* amorphous InGaZnO4, O atom (neighbours Ga at 2.03 Å (which has 4 O), Zn at 2.04 Å (4 O), In at 2.09 Å (6 O), Zn at 2.11 Å (4 O); 3.61 Å from the defect) at interstitial H (charge -1; as H on metal; nearest metals Zn at 1.7 Å, In at 2.1 Å, Zn at 2.9 Å, Ga at 3.0 Å and In at 3.2 Å): LAK on r2SCAN geometries (remark: such values missed their lab check; a learned potential made the glass; usually not the lowest form at this charge; includes a lasting rearrangement of the glass) C_Q(¹⁷O) -2.28 MHz, electric-field-gradient (EFG) asymmetry η 0.57
* α-cristobalite SiO2(101) with 4.9 single silanols per nm², C atom (in C6H17HfN2Se; bonded to 3 H and N; one of 2 alike) of the adsorbed product of the step O-Hf(NEtMe)3* + H2Se → O-Hf(NEtMe)2(SeH)* + HNEtMe (earlier: Hf(NEtMe)4 binds at O-H and loses NEtMe as HNEtMe), coverage 0.61 per nm²: PBEsol ΔSCF on r2SCAN+rVV10 geometries (remark: its lab check passed, but had no case like this; the product may have lower forms) carbon 1s ionisation energy referred to the adsorbate-free surface's vacuum level after calibration against a single measured line 290.58 eV